HSE06 run on interstitial H near the interface of Al2O3 on cation-terminated In0.5Ga0.5As(001), 5.1 Å into the amorphous Al2O3 from interface 1, the upper cation-terminated (001) face of In0.5Ga0.5As against Al2O3, bonded to 1 O at charge +1, bonded to 2 Al at charge -1, Fermi level at the VBM of In0.5Ga0.5As, against H2 molecules (remark: one site in one model; includes a wider rearrangement of the stack; not checked against measurements) finished: defect formation energy E_f for q = +1 = -1.76 eV
rev-vdW-DF2 run on Ru(CO)5 adsorbed on Al-terminated RuAl(100) precovered with 6.2 CH3 per nm², 1.61 nm² cell finished: shortest Ru-Al distance (adsorbate Ru, surface Al) = 2.73 Å, shortest C-Ru distance (adsorbate C, surface Ru) = 2.08 Å, shortest C-Al distance (adsorbate C, surface Al) = 2.18 Å, shortest O-Al distance (adsorbate O, surface Al) = 1.82 Å, longest Ru-C bond length in the adsorbate = 2.12 Å, longest C-O bond length in the adsorbate = 1.44 Å